First-principles data

At the PBEsol level, Li2 Nb1 O6 Ta1 (No. 148) ((0001)-plane biaxial strain: -0.8%) shows a mean electron effective mass of 0.62 electron masses.